Crystal  Symmetry  Case  Method  Remark  Result
an extra Rh atom in hydrogenated amorphous silicon, with 10% H  -  charge -1, Fermi level at mid-gap, mean over cells' lowest sites  DD-PBE0 on r2SCAN geometries  not checked against measurements; a learned potential made the glass; the glass settled further in some cells  solution energy (against a free Rh atom) -6.77 eV
hafnium zirconate  Pc  Al on the Zr site paired with Y on the Hf site, polar orthorhombic phase, Hf and Zr in alternate (001) planes, charge -1, spin 1/2, about C1 symmetry, nucleus: O with 2 Zr at 2.02 to 2.26 Å and 1 Hf at 2.14 Å, 2.59 Å from the atom with the most spin  HSE06 hybrid DFT  this charge is never the stable one  isotropic ¹⁷O hyperfine coupling a -14.5 MHz; axial ¹⁷O hyperfine coupling b (A∥ = a + 2b) -12.6 MHz; quadrupole coupling eQVzz/h of ¹⁷O 1.70 MHz; field-gradient asymmetry η 0.53; net spin on the atom (in its Voronoi cell) 0.071 electrons; net s spin on the atom (in its PAW sphere) 0.002 electrons
(101) surface of α-cristobalite SiO₂ with 4.9 Q³ silanols/nm²  -  band of the bend of OH bonded to Si (mixed with the Si-O stretch of OH bonded to Si; motion of the slab's own bonds; 2 modes per cell) at the reacting site before the step O-H* + HfCp2Me2 → O-Hf(C5H5)2Me* + CH4, lateral cell size 1.6 nm²  r2SCAN+rVV10  such values missed their lab check in r2SCAN+rVV10  harmonic wavenumber (intensity-weighted mean) 982 cm-1
bixbyite diindium trioxide  -  Zn on the In site, In site with O coordination number 6 and average bond distance 2.19 Å, supercell moment 2 μB for charge +1, 1 μB for charge 0  HISS  the same atoms are lower as another defect; this method missed its lab check  transition level above valence band (+1/0) 1.02 eV; transition level below conduction band (+1/0) 2.53 eV
Mg diffusion along the Σ9 (221)[1-10] symmetric tilt grain boundary in fcc Cu  -  -  r2SCAN meta-GGA  this method missed its lab check  energy of the substitutional Mg above the most stable state of Mg there 0.00 eV; energy of the pair of substitutional Mg and a vacancy on Cu sites above the most stable state of Mg there 0.05 eV; energy of the Mg interstitial or interstitialcy above the most stable state of Mg there 0.86 eV
zinc monoxide  -  N on the O site, neutral defect, S = 1/2, directionally averaged  r2SCAN + T-matrix and Boltzmann transport  this method missed its lab check; leaves out scattering by the defect's spin or reorientation; the change in the bonds probably reaches beyond the atoms calculated  threshold defect concentration (lowering the lattice thermal conductivity at 300 K by 10%) 7.3e+19 cm⁻³; threshold defect concentration (lowering the lattice thermal conductivity at 300 K by 50%) 8.9e+20 cm⁻³
Co_i (within the layer) in free-standing single-layer InSe  -  -  r2SCAN+rVV10  such values missed their lab check  transition level above valence band (0/-1) 1.95 eV; transition level below conduction band (0/-1) 0.12 eV; transition level relative to the vacuum level (0/-1) -4.32 eV
near-interfacial H_i defect in an a-Al₂O₃/a-SiO₂ stack  -  3.0 Å inside a-Al₂O₃ from interface 1, coordinated by 1 O (q = +1) or 2 Al (q = -1)  TASK  one site in one model; includes a wider rearrangement of the stack; the H stays a proton, with its electrons on the stack's own atoms; its depth differs with its charge; the same calculation in HSE06 missed its lab check  effective correlation energy U (charge 0) -2.08 eV